CoIn₂RbF₁₀ [Pmma, orthorhombic] / PBE+U / largest spin moment on one atom: 3.250 μB
lead nickel tungstate [Fm3̄m, cubic] / DFT (r2SCAN) / largest spin moment on one atom: 1.700 μB
CrBaO₂ [P4/mmm, tetragonal] / PBE+U / largest spin moment on one atom: 3.468 μB
VAg₂O₃F [C2/c, monoclinic] / DFT (r2SCAN) / largest spin moment on one atom: 0.000 μB
CrAu₂F₆ [P4₂/mnm, tetragonal] / DFT (r2SCAN) / largest spin moment on one atom: 2.850 μB
Cu₃MnNi₄ [I4/mmm, tetragonal], biaxially strained by +1% in the (001) plane / DFT (PBE) / largest spin moment on one atom: 3.341 μB / energy relative to the unstrained cell: 0.896 meV/atom / mean in-plane stress, positive in tension: 1.226 GPa
Ni₂Rh₃LiO₈ [Cm, monoclinic] / PBE+U / largest spin moment on one atom: 1.790 μB
sodium ferrite [C2/m, monoclinic] / SCAN / largest spin moment on one atom: 4.084 μB [measured: NaFeO2 (β, Pna21): ordered moment 4.2 μB (for Fe, 290 K)]
Pr2ZnTiO6 [Fm-3m] / DFT (PBEsol) / largest spin moment on one atom: 1.971 μB
Mn₂CsF₇ [Cmmm, orthorhombic] / DFT (r2SCAN) / largest spin moment on one atom: 3.750 μB
NiO [P42/mmc], on the lattice of CuO / DFT (PBEsol) / largest spin moment on one atom: 0.000 μB [measured: unstrained NiO (Fm-3m): ordered moment 1.81 μB (single crystal, for Ni, spin moment gS, neutron diffraction)]
NbFeCaPbO₆ [F4̄3m, cubic] / hybrid DFT (HSE06) (remark: not the ground state) / largest spin moment on one atom: 4.070 μB
Mn4O3S3 [R32], +3% biaxial strain in the (0001) plane, other dimensions held / HSEsol / largest spin moment on one atom: 4.486 μB
Cs2Na4Ni2O5 [P42/mnm] / DFT (r2SCAN) / largest spin moment on one atom: 1.350 μB
NaFe5Ta4O18 [Cm] / PBE+U / largest spin moment on one atom: 4.260 μB
BiMn₃O₈ [R3̄m, rhombohedral] / DFT (PBEsol) / largest spin moment on one atom: 2.746 μB